Mo (bcc) sigma-5 (210)[001] symmetric tilt boundary containing Ru, one solute atom per 0.89 nm² / RPBE (remark: only its sign in r2SCAN was checked against measurements; the fracture surfaces are metastable) / Rice-Wang change in the work of separation per solute atom (negative if embrittling) (solute at its most stable site on either fracture surface): -0.09 eV